Computed values

With GGA-PBEsol, we obtain for kotulskite (PdTe) (P63/mmc) (-0.5% biaxial strain in the (0001) plane) (remark: without LO-TO splitting) a top zone-centre optical mode of 182 cm^-1.
Calculations on ZrTe (P4/nmm) (+2.4% biaxial strain in the (001) plane) with r2SCAN+D3(BJ) (remark: without LO-TO splitting) yield a top zone-centre optical mode of 194 cm^-1.
Calculations on Cu4SnSiS6 (Cm) (-2.4% biaxial strain in the (001) plane) with HSE (remark: without LO-TO splitting) yield a top zone-centre optical mode of 564 cm^-1.
With HSE, we obtain for orthorhombic Bi2Sr2O7 (Imma) (uniaxial strain ε = -0.8% along [001]) (remark: without LO-TO splitting) a top zone-centre optical mode of 714 cm^-1.
With PET-OMAD-S (machine-learned potential), we obtain for rhombohedral Cd3BeS2Se2 (R3m) (remark: without LO-TO splitting) a top zone-centre optical mode of 583 cm^-1.
With HSE, we obtain for tetragonal GaLu2 (I4/mmm) (remark: without LO-TO splitting) a top zone-centre optical mode of 149 cm^-1.
With GGA-PBEsol, we obtain for rhombohedral SbAsN6 (R3) (uniaxial strain ε = +0.5% along [11-20]) (remark: without LO-TO splitting) a top zone-centre optical mode of 911 cm^-1.
With PET-MAD-S 1.6 (machine-learned potential), we obtain for rhombohedral Al3GaBAs5 (R3m) (+1.5% biaxial strain parallel to (0001)) (remark: without LO-TO splitting) a top zone-centre optical mode of 616 cm^-1.